compound, case, method, remark, result
regular Si-N bond near the nitrided SiO2/4H-SiC interface on the polar faces, "0.3 Å into the amorphous SiO2 from interface 1, the Si face, (0001), of 4H-SiC against nitrided SiO2, total charge 0, reaction: Si-N + HF → Si-F + H-N", r2SCAN+rVV10, one path at one site in one model; an end point may not be fully relaxed; the path dips below its start; not checked against measurements, energy of the initial state relative to the neutral site alone and HF in the gas 0.29 eV
vacant O site near the junction of SiO2 with the (001) surface of Si, "0.1 Å into the Si from interface 1, total charge 0, reaction: Si-Si + HF → Si-F + H-Si", RPBE, one path at one site in one model; not checked against measurements, energy of the initial state relative to the neutral site alone and HF in the gas -0.11 eV; energy of the transition state relative to the neutral site alone and HF in the gas 1.56 eV; energy of the final state relative to the neutral site alone and HF in the gas -0.13 eV
a regular Si-O bond near the interface of SiO2 on the polar faces of Al0.25Ga0.75N, "1.6 Å into the amorphous SiO2 from interface 1, the metal face, (0001), of Al0.25Ga0.75N against SiO2, total charge 0, reaction: Si-O + HF → Si-F + H-O", HISS, one path at one site in one model; may include a change elsewhere in the stack; not checked against measurements, energy of the initial state relative to the neutral site alone and HF in the gas -0.61 eV; energy of the transition state relative to the neutral site alone and HF in the gas 1.04 eV; energy of the final state relative to the neutral site alone and HF in the gas -1.94 eV